First-principles data

Task: estimate the DFT-PBEsol result for a (110)-oriented GaP surface (3.8 Å thick layer).
Answer: ionization energy 5.6 eV
When it is measured, the ionisation energy is 5.98 eV (single crystal, (110) face, 1x1 surface).